Calculated properties

gas-phase dissociation SnCl4(thf)⁺ (in loosely held pieces) → SnCl3(thf)⁺ + Cl, thf: tetrahydrofuran
functional: ωB97M-V//ωB97X-D3(BJ)
remark: not checked against measurements
dissociation energy at 0 K: 0.74 eV

the gas-phase dissociation NbFCl3⁻ → NbFCl2 + Cl⁻
functional: ωB97M-V//ωB97X-D3(BJ)
remark: not checked against measurements
dissociation energy at 0 K: 2.82 eV

the gas-phase dissociation CFBrI⁺ → CBrI + F⁺
functional: ωB97M-V//ωB97X-D3(BJ)
remark: not checked against measurements
dissociation energy at 0 K: 13.98 eV

gas-phase dissociation Ta(NtBu)Br2⁻ → Ta(NtBu)Br⁻ + Br
functional: ωB97M-V//ωB97X-D3(BJ)
remark: not checked against measurements; includes a large, rough spin-orbit shift; a ground state's spin is unsure; spin-contaminated
dissociation energy at 0 K: 4.27 eV

gas-phase dissociation RhCp(CO)(CNMe)⁺ → RhCp(CNMe)⁺ + CO, CNMe: methyl isocyanide
functional: ωB97M-V//ωB97X-D3(BJ)
remark: not checked against measurements; far from the other functionals
dissociation energy at 0 K: 1.58 eV

gas-phase dissociation GaMe(OH)⁺ → Ga(OH) + CH3⁺
functional: ωB97M-V//ωB97X-D3(BJ)
remark: not checked against measurements
dissociation energy at 0 K: 3.89 eV

gas-phase dissociation RuMe⁻ → Ru⁻ + CH3
functional: ωB97M-V//ωB97X-D3(BJ)
remark: not checked against measurements; spin-contaminated; an atom's spin-orbit lowering may be too small
dissociation energy at 0 K: 2.09 eV

gas-phase dissociation Hf(OMe)4(NHMe2)⁺ (in loosely held pieces) → Hf(OMe)3(NHMe2)⁺ + OCH3
functional: ωB97M-V//ωB97X-D3(BJ)
remark: not checked against measurements; DFT may falsely share the charge between the ion's pieces
dissociation energy at 0 K: 1.22 eV

gas-phase dissociation SiCl2(NEt2)⁻ → SiCl2⁻ + NEt2
functional: ωB97M-V//ωB97X-D3(BJ)
remark: not checked against measurements
dissociation energy at 0 K: 3.41 eV

gas-phase dissociation BMe2(NCO)⁻ → BMe(NCO) + CH3⁻
functional: ωB97M-V//ωB97X-D3(BJ)
remark: not checked against measurements; the ion is at best metastable
dissociation energy at 0 K: 4.07 eV

HfF(OH)$_{3}$⁺ → F⁺ + Hf(OH)$_{3}$ in the gas phase
functional: ωB97M-V//ωB97X-D3(BJ)
remark: not checked against measurements
dissociation energy at 0 K: 13.44 eV

the gas-phase dissociation MgH⁻ → Mg + H⁻
functional: ωB97M-V//ωB97X-D3(BJ)
remark: not checked against measurements
dissociation energy at 0 K: 1.23 eV